According to HSE06, interstitial O2 in a-InGaZnO with In:Ga:Zn = 5:1:3 (remark: a learned potential made the glass; not checked against measurements, and a related check on crystals missed) has a standard deviation of the effective electron-electron correlation energy U over near-void sites of 0.31 eV.